Task: estimate the r2SCAN+U result for Na2CeNpCl8 (space group P-1, #2).
Answer: zz component of the Na electric-field-gradient tensor in its principal axis system 0.47 ×10²¹ V/m², EFG asymmetry parameter η at the Na site 0.77, abs(CQ) for Na 1.17 MHz and highest Na NQR frequency 0.641 MHz

Q: What does r2SCAN give for SrMg9Al2 (space group I4_1/amd, #141)?
A: The zz component of the Sr electric-field-gradient tensor in its principal axis system is -0.99 ×10²¹ V/m², the EFG asymmetry parameter η at the Sr site is 0.00, the abs(CQ) for Sr is 7.27 MHz, the highest Sr NQR frequency is 1.21 MHz, the zz component of the Al electric-field-gradient tensor in its principal axis system is -1.02 ×10²¹ V/m² and the EFG asymmetry parameter η at the Al site is 0.99.

Task: estimate the r2SCAN+rVV10 result for CdInSbSe (space group R3m, #160).
Answer: zz component of the Cd electric-field-gradient tensor in its principal axis system -4.19 ×10²¹ V/m², EFG asymmetry parameter η at the Cd site 0.00, zz component of the In electric-field-gradient tensor in its principal axis system 8.42 ×10²¹ V/m², EFG asymmetry parameter η at the In site 0.00, abs(CQ) for In 157 MHz and highest In NQR frequency 26.2 MHz

Q: What does r2SCAN+U give for Ba2ScMoO6 (space group I4/mmm, #139)?
A: The zz component of the Ba electric-field-gradient tensor in its principal axis system is -3.64 ×10²¹ V/m², the EFG asymmetry parameter η at the Ba site is 0.00, the abs(CQ) for Ba is 20.8 MHz, the highest Ba NQR frequency is 10.4 MHz, the zz component of the Sc electric-field-gradient tensor in its principal axis system is 2.03 ×10²¹ V/m² and the EFG asymmetry parameter η at the Sc site is 0.00.

Task: estimate the r2SCAN result for pyrite-type NiSe2 (space group Pa-3, #205).
Answer: zz component of the Ni electric-field-gradient tensor in its principal axis system -1.22 ×10²¹ V/m², EFG asymmetry parameter η at the Ni site 0.34, abs(CQ) for Ni 4.76 MHz, highest Ni NQR frequency 2.42 MHz, zz component of the Se electric-field-gradient tensor in its principal axis system 41.4 ×10²¹ V/m² and EFG asymmetry parameter η at the Se site 0.13

Q: What does r2SCAN+rVV10 give for Y2HgS4 (space group Fd-3m, #227)?
A: The zz component of the Y electric-field-gradient tensor in its principal axis system is -0.111 ×10²¹ V/m², the EFG asymmetry parameter η at the Y site is 0.00, the zz component of the Hg electric-field-gradient tensor in its principal axis system is 0.00 ×10²¹ V/m², the zz component of the S electric-field-gradient tensor in its principal axis system is 8.34 ×10²¹ V/m², the EFG asymmetry parameter η at the S site is 0.00 and the abs(CQ) for S is 14.0 MHz.

Q: What does r2SCAN+rVV10 give for C6H6N9Na3O3 (space group P-62c, #190)?
A: The zz component of the Na electric-field-gradient tensor in its principal axis system is -0.58 ×10²¹ V/m², the EFG asymmetry parameter η at the Na site is 0.75, the abs(CQ) for Na is 1.47 MHz, the highest Na NQR frequency is 0.802 MHz, the zz component of the O electric-field-gradient tensor in its principal axis system is -13.8 ×10²¹ V/m² and the EFG asymmetry parameter η at the O site is 0.83.

Q: What does r2SCAN+rVV10 give for RbSrLaBr6 (space group P-31c, #163)?
A: The zz component of the Br electric-field-gradient tensor in its principal axis system is -5.47 ×10²¹ V/m², the EFG asymmetry parameter η at the Br site is 0.57, the abs(CQ) for Br is 40.8 MHz and the highest Br NQR frequency is 21.5 MHz.